When MoO₂I₂* → MoOI₂* + O* on Mo(321) with 10.8 × 10¹⁴ O atoms/cm² present beforehand (lateral cell area: 1.11 nm²) is calculated with rev-vdW-DF2 (remark: this method missed its lab check on clean surfaces' barriers; the barrier may be far too high, as the path may not begin at the reactant's lowest pose; the saddle has no imaginary mode on a rigid slab; the layer rearranges into a higher form than its reference, and a lower one may exist), the TS energy vs. gas-phase reactant is -2.43 eV and the change in apparent activation energy relative to the clean surface, both measured from the gas phase is 4.44 eV. When the step NH₃* → NH₂* + H* on DMBD-precovered Ru(101̄5) (1.2 DMBD/nm²) (1.69 nm² cell, dmbd: 2,3-dimethylbutadiene) is calculated with RPBE//rev-vdW-DF2 (remark: any barrier to entering the layer is left out), the TS energy vs. gas-phase reactant is 0.15 eV.